Simulation summary

| Crystal | Symmetry | Functional | Remark | Result |
|---|---|---|---|---|
| ordered InP0.5Sb0.5 | R3m, no. 160 | PET-OMat-S (machine-learned potential) | - | VRH shear modulus G 20.47 GPa; E_VRH 53.06 GPa; C11 75.27 GPa; C12 28.08 GPa; C13 24.20 GPa; C33 86.91 GPa |
| CoPtNi | P3m1 | EAM (force field) | - | VRH shear modulus G 57.77 GPa; E_VRH 157.1 GPa; C11 288.1 GPa; C12 155.9 GPa; C13 129.3 GPa; C33 280.5 GPa |
| Ba2SrHf2TiO9 | Cmmm | MACE-MPA-0 (machine-learned potential) | - | VRH shear modulus G 97.52 GPa; E_VRH 243.8 GPa; ω_max(Γ) of the simulation cell 770.6 1/cm; Voigt-Reuss-Hill Poisson ratio ν_VRH 0.250; longitudinal sound velocity vl (polycrystalline) 6.380 km s⁻¹; polycrystalline shear wave velocity 3.683 km s⁻¹ |
| ordered ScMg0.5Zn0.5AlO4 | Imm2, no. 44 | SevenNet-l3i5 (machine-learned potential) | - | VRH shear modulus G 77.71 GPa; E_VRH 200.8 GPa; ω_max(Γ) of the simulation cell 656.5 1/cm; mixing energy relative to ScZnAlO4 and ScMgAlO4 in the Imma structure -1.443 meV per atom |
| Be2Zn3SeSTe3 | Pm | PET-MAD-S 1.6 (machine-learned potential) | - | VRH shear modulus G 29.18 GPa; E_VRH 74.62 GPa; ω_max(Γ) of the simulation cell 576.9 1/cm; mixing energy relative to Be2Zn3Se2Te3 and Be2Zn3S2Te3 in the Cm structure 0.915 meV per atom; Voigt-Reuss-Hill Poisson ratio ν_VRH 0.279; longitudinal sound velocity vl (polycrystalline) 4.333 km s⁻¹ |
| Al4P2AsSb | R3m | PET-MAD-S 1.6 (machine-learned potential) | - | VRH shear modulus G 38.06 GPa; E_VRH 96.16 GPa; C11 121.7 GPa; C12 42.00 GPa; C13 35.15 GPa; C33 142.4 GPa |
| ordered GeAs0.5P0.5 | Cm, no. 8 | MACE-MPA-0+D3(BJ) (machine-learned potential) | - | VRH shear modulus G 28.64 GPa; E_VRH 72.41 GPa; Voigt-Reuss-Hill Poisson ratio ν_VRH 0.264 |
| Cd6TeSSe4 | Cm, no. 8 | MACE-MPA-0 (machine-learned potential) | - | VRH shear modulus G 13.57 GPa; E_VRH 36.55 GPa; ω_max(Γ) of the simulation cell 242.7 1/cm; mixing energy relative to Cd3SSe2 and Cd3TeSe2 in the Cmc21 structure 1.939 meV per atom; Voigt-Reuss-Hill Poisson ratio ν_VRH 0.346; longitudinal sound velocity vl (polycrystalline) 3.333 km s⁻¹ |
| ordered Ta2.5Nb0.5B2 | P4/m, no. 83 | PET-OMat-S (machine-learned potential) | - | VRH shear modulus G 165.5 GPa; E_VRH 408.9 GPa; ω_max(Γ) of the simulation cell 599.0 1/cm; mixing energy relative to Nb3B2 and Ta3B2 in the P4/mbm structure 2.414 meV per atom; Voigt-Reuss-Hill Poisson ratio ν_VRH 0.235; longitudinal sound velocity vl (polycrystalline) 5.939 km s⁻¹ |
| YScAl2O6 | R3, no. 146 | SevenNet-l3i5 (machine-learned potential) | - | VRH shear modulus G 81.86 GPa; E_VRH 212.4 GPa; ω_max(Γ) of the simulation cell 704.7 1/cm; mixing energy relative to ScAlO3 and YAlO3 in the R32 structure -12.73 meV per atom; Voigt-Reuss-Hill Poisson ratio ν_VRH 0.298; longitudinal sound velocity vl (polycrystalline) 8.107 km s⁻¹ |
| SnGeCSi5 | Cm | MACE-MPA-0 (machine-learned potential) | doubtful: it relaxed to a cell whose proportions differ from the given one's by over 8% | VRH shear modulus G 26.97 GPa; E_VRH 70.42 GPa; ω_max(Γ) of the simulation cell 550.1 1/cm; mixing energy relative to SnGe2Si5 and SnC2Si5 in the Cm structure 122.0 meV per atom; Voigt-Reuss-Hill Poisson ratio ν_VRH 0.305; longitudinal sound velocity vl (polycrystalline) 5.087 km s⁻¹ |
| ordered ZnSe0.6Te0.4 | Imm2, no. 44 | Stillinger-Weber (force field) | - | VRH shear modulus G 31.88 GPa; E_VRH 83.84 GPa; Voigt-Reuss-Hill Poisson ratio ν_VRH 0.315; longitudinal sound velocity vl (polycrystalline) 4.661 km s⁻¹; polycrystalline shear wave velocity 2.422 km s⁻¹; Debye temperature from elastic constants 275.9 K |